Computed values

compound  space group  case  method  result
tetragonal NaF₅  I4₁/amd, No. 141  external pressure of 10 GPa  GW (G0W0 from r2SCAN)  photon energy at which the absorption coefficient reaches 10 μm⁻¹ 2.101 eV; reflectance at 589 nm 55.61 %; real part of the complex refractive index at 589 nm 6.829; k at 589 nm 0.488; real part of the complex refractive index at 193 nm 0.208; k at 193 nm 0.724
monoclinic PdCu₄Ag₂In₂  C2/m, No. 12  -  PBEsol  lowest q = 0 optical phonon frequency ν_opt (minus sign if imaginary) 64.03 cm-1
Ti6PtIn  Pm-3  -  PBEsol  formation energy -0.41 eV per atom
tetragonal BaIrPb  P4/nmm, No. 129  external pressure of 8 GPa  OFR2  cell volume per atom 25.0 Å^3/atom